Calculated properties

Crystal, Symmetry, System, Functional, Result, experiment
Ag3 S3 Sb1, #14, -, HSE06, calculated least direct gap 2.55 eV; density 5.56 g/cm³; energy above competing phases 5 meV/atom, "density 5.94 g/cm³ (pyrostilpnite, measured specific gravity)"
Ni4 O8 Sr1, #166, -, r²SCANh, formation energy -1.41 eV per atom, -
Sr2PdO3, Immm, -, r²SCAN+rVV10, formation energy -2.35 eV per atom, -
Cu5 Hg1 Th1, #62, -, r²SCAN, formation energy -0.17 eV per atom, -
h-YFeO3, #194, -, r²SCAN, shear modulus 71 GPa; Young's modulus 186 GPa, -
Cd1 Cu1 Ga1 S3, #8, -, HSE06, calculated least direct gap 1.46 eV, -
Ga1 Sc1 Te3, #36, -, HSE06, calculated least direct gap 0.91 eV, -
Hf5 Os4 Ta1, #123, compare: mixture, PBEsol, volume in PBEsol 17.25 Å³ per atom; formation energy in PBEsol -0.495 eV per atom, -
β-K2SO4-type Cs2SeO4, Pnma, -, HSE06, calculated band gap 6.08 eV, -
Se8 Zr5, #8, -, HSE06, calculated band gap 0.00 eV, -
Pt3 Rh1, #139, -, r²SCAN, density 19.07 g/cm³; energy above competing phases -2 meV/atom; cohesive energy 5.65 eV/atom; states at Fermi level 1.27 per eV per atom, -
calcite-type VBO3, R-3c, "j: 0.2, double counting: following, bands: pbesol, kelvin: 600", PBEsol+DMFT at 600 K with J = 0.2 eV, "magnetic ions' share of the states at the poorer edge of the gap by DMFT, taken as 0 if there is no gap or a wide band sets it 91 %", -
Co2NbGa, Fm-3m, -, the RPA on formation and cohesion (on r²SCAN's orbitals), cohesive energy by the RPA 4.82 eV per atom, -
Pd1 Rh8, #139, (211) face, r²SCAN, surface energy 2.42 J/m², -
Ag4ZrSe4, I-42m, -, r²SCAN, formation energy -0.57 eV per atom, -
Al1 C1 N1 Si1, #25, -, HSE06, calculated band gap 1.55 eV, -
PbAl2Sb2O7, R32, (0001) surface, r²SCAN, ionization potential 5.74 eV, -
F3 Sn1, #225, (100) face, r²SCAN, ionization potential 7.60 eV, -
Ga2 Hf6 Ni1, #189, "(11-21) face, spin-restricted", r²SCAN, surface energy 1.96 J/m², -
O4 Pa1 Y1, #141, -, r²SCAN, shear modulus 88 GPa; Young's modulus 232 GPa, -
tetragonal ZnP2, -, -, "a photovoltaic cell's simulation (drift-diffusion, with HSE06's gap and AMSET on r²SCAN's bands)", cell efficiency under the laser at 638 nm 0.00 %, -
Ba1 S3 Te1, #62, -, r²SCAN, volume 29.1 Å³ per atom, -
Ba1 Si1 Te3, #2, (100) face, r²SCAN+rVV10, ionization potential 4.63 eV, -
Co2 Fe13, #12, (110) face, r²SCAN, surface energy 2.67 J/m², -